formula & case & method & remark & ⁷¹Ga quadrupolar coupling constant C_Q [MHz] \\
\hline
reduced-density amorphous InGaZnO₄ (ρ = 5.53 g cm⁻³) & Ga atom (bonded to 5 O; to 4 O without the defect; 2.46 Å from the defect) at interstitial H (charge -1; as a hydroxyl; nearest metals Zn at 2.4 Å, Ga at 2.4 Å, Ga at 2.5 Å, Ga at 2.6 Å and In at 2.7 Å) & HSE06 on r2SCAN geometries & such values missed their lab check; a learned potential made the glass; metals trap two of the electrons, and in HSE06 such forms are almost never as stable as charge +1; includes a lasting rearrangement of the glass & 15.5 \\